Simulation summary

Zn₃InAl₅Se₁₂ in C2 by derived from HSE06, and from the study of doping limits (r2SCAN+rVV10, against HSE06's band edges) → span between the two doping limits 0.52 eV
Ag₅Bi₄Se₄S₅ in I4/mmm, (112) slab by r2SCAN+rVV10 → surface energy 0.46 J/m2